Computed values

Crystal & Symmetry & System & Functional & Result \\
\hline
cubic scandium monotelluride & Fm-3m & - & r²SCAN & shear modulus 32 GPa; Young's modulus 83 GPa \\
hexagonal Sc10Ga3Te3 & P-62m & - & r²SCAN & density 4.99 g/cm³; energy above competing phases 25 meV/atom; cohesive energy 4.28 eV/atom; states at Fermi level 0.56 per eV per atom \\
hexagonal ErAuGe & P6_3mc & - & r²SCAN & shear modulus 51 GPa; Young's modulus 132 GPa \\
Y2GaP & Cmcm & (101) surface & r²SCAN & surface energy 0.98 J/m2 \\
cubic Ga8BiAs7(110) & F-43m & - & r²SCAN & surface energy 0.61 J/m2 \\
thortveitite (scandium pyrosilicate) & - & - & r2SCAN+rVV10 & mean electron effective mass 2.12 m_e \\
orthorhombic Na3SF & Pnma & - & r2SCAN+rVV10 & volume 17.0 Å³/atom \\
luzonite-type In0.75Ga0.25As & P-43m & - & HSE & complexity factor of the holes in HSE06 1.8; hole mass in HSE06, in the lightest direction 0.47 mₑ; hole mass in HSE06, in the heaviest direction 0.47 mₑ; least vertical distance from the holes' band to the next, near its edge, in HSE06 0.00 eV; assured complexity factor of the holes in HSE06 1.8; assured density-of-states mass of the holes in HSE06 0.69 mₑ \\